Computed values

Task: estimate the r²SCAN result for V3Bi2 (R-3m).
Answer: ρ_calc 9.908 g cm⁻³, average distance from each atom to its closest neighbor 2.684 angstrom, lattice constant a 5.649 angstrom, c-axis length 20.77 angstrom and average bond length from Bi to its 6 closest atoms 2.854 angstrom

Task: estimate the PET-OMAD-S (machine-learned potential) result for YScIn2Al2N6 (C2) (remark: doubtful: the cell and its end members may not have kept one structure).
Answer: mixing energy relative to ScInAlN3 and YInAlN3 in the Imm2 structure 4.367 meV/atom

Q: What does PBE give for TiNbN2 (P-6m2)?
A: The density of states N(E) averaged over approximately E_F ± 0.2 eV is 0.475 states/eV per atom, the avg. Fermi velocity v_F is 3.567 10⁵ m/s, the Hill-averaged shear modulus G_H is 159.5 GPa, the Hill-averaged Young's modulus is 404.7 GPa, the second-order elastic constant C11 is 551.1 GPa and the second-order elastic constant C12 is 175.0 GPa.

Task: estimate the HSE06@PBE result for a neutral In-on-Ga antisite (site 2 of 2) in InGa4P5 (Imm2) (30-atom host supercell).
Answer: calculated max. energy gap near E_F 2.034 eV and calculated E_LUMO − E_HOMO 2.034 eV

Task: estimate the r²SCAN0 result for the (11-20) surface of ScAlO3 (R3c) (10.2 Å film).
Answer: ionisation energy 8.39 eV

Q: What does PBE give for CdZnO2 (Cm) (biaxially strained by +3% in the ordered crystal's own (10-10) plane)?
A: The lattice constant a is 5.709 angstrom, the lattice constant b is 3.520 angstrom and the c-axis length is 6.120 angstrom.

Task: estimate the PBE result for a 2D form of ZrS2.
Answer: ionisation energy 6.45 eV

Task: estimate the PBE result for the Y2ScNbO7(010) surface (Cm) (4.8-Å-thick slab).
Answer: electron affinity (EA) 1.79 eV

Q: What does PBEsol give for the Sr2FeO3Cl(100) surface (P4/nmm) (7.7-Å-thick slab) (remark: not the ground state)?
A: The average distance from each atom to its closest neighbor is 2.206 angstrom, the slab thickness between the outermost nuclei is 6.403 angstrom and the minimum interatomic distance is 1.831 angstrom.

Q: What does LDA give for K3B2Ta3O12 (P-62m) (remark: doubtful: it includes the strain energy of another functional's geometry)?
A: The ΔH_f is -2.99 eV per atom.

Task: estimate the PET-OMAD-S (machine-learned potential) result for the (11-20) facet of nickeline (NiAs) (P63/mmc) (3.6-Å-thick slab).
Answer: E_surf 0.80 J/m2

Q: What does PBEsol give for the (100) surface of Ga5P4Sb (I-4m2) (3.9 Å film)?
A: The calculated band gap is 0.94 eV.

Task: estimate the MACE-MPA-0 (machine-learned potential) result for a neutral N monovacancy (next to 4 Hf and 2 Ti) in Hf3TiN4 (Pm-3m) (32-atom supercell, elemental reference states).
Answer: defect formation enthalpy ΔH_f 3.08 eV

Task: estimate the PET-MAD-S 1.6 (machine-learned potential) result for TaNb3N4 (Imm2).
Answer: lowest zone-center optical phonon frequency (negative if imaginary) 170.4 1/cm

Task: estimate the PBE result for a neutral native N interstitial in Zr3TiN2 (Amm2) (24-atom supercell, elemental reference states).
Answer: defect formation enthalpy ΔH_f -2.73 eV

Q: What does PBEsol give for a neutral N monovacancy (site 1 of 4) in GeSi2N4 (Cc) (28-atom host supercell)?
A: The total spin moment m_s of the cell is 0.999 μ_B and the highest spin moment of any atom is 0.132 μ_B.

Q: What does PBEsol give for CsKAgBiI6 (F-43m)?
A: The directional harmonic mean hole mass ⟨1/m_h*⟩⁻¹ is 0.304 m_0.

Q: What does PBE give for the W2MoSi6(001) surface (C222) (19.8-Å-thick slab)?
A: The workfunction is 4.26 eV.

Task: estimate the r²SCAN result for the MgS2(11-20) surface (R-3m) (15.9-Å-thick slab).
Answer: average distance from each atom to its closest neighbor 2.241 angstrom, slab thickness between the outermost nuclei 13.90 angstrom and minimum interatomic distance 2.079 angstrom

Task: estimate the LDA result for the AuGaTe2(11-20) surface (P3m1) (8.8-Å-thick slab).
Answer: ionisation energy 5.24 eV

Task: estimate the LDA result for a Ga atom occupying a Si lattice site (site 2 of 2) in NbSiC2 (P3m1) (12.5% Ga-doped).
Answer: lattice constant a 3.201 angstrom, c-axis length 10.80 angstrom and per-atom volume change ΔV/V_0 1.344 %

Task: estimate the PBEsol result for the (111) surface of NiSi2 (Fm-3m) (15.7 Å film).
Answer: density of states N(E) averaged over approximately E_F ± 0.2 eV 0.329 states/eV per atom

Q: What does LDA give for the In2Al2PAs3(010) surface (Cm) (6.2-Å-thick slab) (remark: doubtful: it includes the strain energy of another functional's geometry)?
A: The E_surf is 0.84 J/m2.

Task: estimate the HSE06@PBE result for the AlBN2(11-20) surface (P3m1) (4.3-Å-thick slab).
Answer: calculated direct band gap 3.214 eV